DFT results

compound; symmetry; system; functional; remark; local spin population from Voronoi analysis [electrons]
wurtzite gallium mononitride; -; (Sc_{Ga}–Vac_{N}) defect complex, charge -1, spin 1, about Cs symmetry, nucleus: Sc with 3 N at 2.11 to 2.13 Å, part of the defect and with the most spin; DD-PBE0 on HSE06 geometries; the ground state is unsure; 0.478
4H-carborundum; -; complex formed by vanadium replacing Si and a Si vacancy defect, 4H polytype, charge -1, spin 1, on the hexagonal site of Si and the quasi-cubic site of Si, about Cs symmetry, nucleus: C with 3 Si at 1.84 Å, with the most spin; r2SCAN on HSE06 geometries; -; 0.596
alpha-aluminum(III) oxide; R-3c; (C_{O}–Si_{Al}) defect complex, charge +2, spin 1/2, about C1 symmetry, nucleus: Si with 5 O at 1.78 to 1.92 Å and 1 C at 1.87 Å, part of the defect, 1.87 Å from the atom with the most spin; PBEsol on HSE06 geometries; -; 0.001
baddeleyite (zirconium(IV) oxide); -; (F_{O}–Y_{Zr}) defect complex, charge -1, spin 1/2, on the O site with 3 Zr at a mean 2.09 Å, about C1 symmetry, nucleus: Zr with 7 O at 2.05 to 2.29 Å, 5.71 Å from the atom with the most spin; r2SCAN on HSE06 geometries; -; 0.012